formula, symmetry, case, functional, remark, result
BaFeP, "P4/nmm, #129", -, PBEsol+DMFT, -, largest lasting moment of a d shell in the paramagnet 0.258 μB; largest instantaneous moment of a d shell 1.698 μB
Ir4CoAl5, "P4/mmm, #123", "(110) slab, 4.2 Å slab", PBEsol+DMFT, -, largest lasting moment of a d shell in the paramagnet 0.833 μB; largest instantaneous moment of a d shell 1.514 μB; mass enhancement of the quasiparticles 1.765
Ti5Ru4Ga, P4/mmm, -, PBEsol+DMFT, -, largest lasting moment of a d shell in the paramagnet 0.134 μB; largest instantaneous moment of a d shell 1.609 μB
VW3CN3, "P3m1, #156", -, PBEsol+DMFT, -, largest lasting moment of a d shell in the paramagnet 0.083 μB; largest instantaneous moment of a d shell 1.726 μB; mass enhancement of the quasiparticles 1.045
3R-NbS2, R3m, -, PBEsol+DMFT, -, largest lasting moment of a d shell in the paramagnet 0.252 μB; largest instantaneous moment of a d shell 1.690 μB; mass enhancement of the quasiparticles 1.177
CaCu2SiS4, "I-42m, #121", "Co_Cu defect, 1 out of 8", PBEsol+DMFT, -, largest lasting moment of a d shell in the paramagnet 1.876 μB; largest instantaneous moment of a d shell 1.958 μB
FePtTe4, "P2/m, #10", -, PBEsol+DMFT, -, largest lasting moment of a d shell in the paramagnet 0.775 μB; largest instantaneous moment of a d shell 1.750 μB; mass enhancement of the quasiparticles 1.626
ScCrO3, Pnma, "(001) surface, 10.0 Å film", PBEsol+DMFT, not the ground state, largest lasting moment of a d shell in the paramagnet 2.874 μB; largest instantaneous moment of a d shell 3.027 μB
BaPdN, "P4_2/mmc, #131", -, PBEsol+DMFT, -, largest lasting moment of a d shell in the paramagnet 0.068 μB; largest instantaneous moment of a d shell 0.782 μB
Ti4MnIr, "P4/mmm, #123", -, PBEsol+DMFT, -, largest lasting moment of a d shell in the paramagnet 0.710 μB; largest instantaneous moment of a d shell 2.031 μB
Tl2VF6, Fm-3m, "neutral Tl-on-V antisite, 36-atom cell", PBEsol+DMFT, -, largest lasting moment of a d shell in the paramagnet 0.856 μB; largest instantaneous moment of a d shell 1.419 μB
L12 Mn3Ge, -, -, PBEsol+DMFT, -, largest lasting moment of a d shell in the paramagnet 2.817 μB; largest instantaneous moment of a d shell 3.189 μB
MnGa2O4, "C2/m, #12", "(110) slab, 8.6 Å slab", PBEsol+DMFT, not the ground state, largest lasting moment of a d shell in the paramagnet 4.834 μB; largest instantaneous moment of a d shell 4.851 μB
NiAs-type TiS, -, -, PBEsol+DMFT, -, largest lasting moment of a d shell in the paramagnet 0.196 μB; largest instantaneous moment of a d shell 1.622 μB; mass enhancement of the quasiparticles 1.289
TaWV2S8, "Pmm2, #25", "neutral Ta_V defect (site 2 of 2), periodic cell with 24 atoms", PBEsol+DMFT, -, largest lasting moment of a d shell in the paramagnet 0.851 μB; largest instantaneous moment of a d shell 1.935 μB
Mn4GaGe3, "R3, #146", "neutral V_Mn defect (next to 2 Ga, 5 Ge and 6 Mn), periodic cell with 32 atoms", PBEsol+DMFT, -, largest lasting moment of a d shell in the paramagnet 1.802 μB; largest instantaneous moment of a d shell 2.542 μB
CaNi4O8, "R-3m, #166", "Sn_Ni defect (site 1 of 2), 1 out of 8", PBEsol+DMFT, -, largest lasting moment of a d shell in the paramagnet 1.746 μB; largest instantaneous moment of a d shell 1.823 μB
TaRuFeAl, "F-43m, #216", "Os_Fe defect, 1 out of 8", PBEsol+DMFT, -, largest lasting moment of a d shell in the paramagnet 0.048 μB; largest instantaneous moment of a d shell 1.642 μB
Mn2Co8Al5In, "P2/m, #10", -, PBEsol+DMFT, -, largest lasting moment of a d shell in the paramagnet 3.360 μB; largest instantaneous moment of a d shell 3.557 μB
Hf2CrN3, Immm, "(001) surface, 18.4 Å film", PBEsol+DMFT, -, largest lasting moment of a d shell in the paramagnet 2.681 μB; largest instantaneous moment of a d shell 3.020 μB
L12 FePd3, Pm-3m, "Al substituting for Fe, 25% Al", PBEsol+DMFT, -, largest lasting moment of a d shell in the paramagnet 2.948 μB; largest instantaneous moment of a d shell 3.061 μB
Ca2MnIr4P3, "P-4m2, #115", "Cu_Ir defect (site 2 of 3), 25% Cu substitution", PBEsol+DMFT, not the ground state, largest lasting moment of a d shell in the paramagnet 3.059 μB; largest instantaneous moment of a d shell 3.326 μB
K2MnI5, I4mm, "(100) surface, 8.3 Å film", PBEsol+DMFT, -, largest lasting moment of a d shell in the paramagnet 4.377 μB; largest instantaneous moment of a d shell 4.452 μB
rock-salt CrN, Fm-3m, -, PBEsol+DMFT, not the ground state, largest lasting moment of a d shell in the paramagnet 2.650 μB; largest instantaneous moment of a d shell 2.904 μB